DFT results

HSE06 run on m-HfO2, W incorporated on the Hf sublattice adjacent to Lu incorporated on the Hf sublattice (WHf–LuHf), charge 0, spin 1/2, about C1 symmetry, nucleus: Hf with 7 O at 2.04 to 2.23 Å, 3.41 Å from the atom with the most spin (remark: hardly checked against measurements for such a metal; the isotropic part lacks core polarization) finished: principal ¹⁷⁷Hf hyperfine value (smallest in size) = 25.0 MHz, principal ¹⁷⁷Hf hyperfine value (middle in size) = 25.8 MHz, principal ¹⁷⁷Hf hyperfine value (largest in size) = 28.3 MHz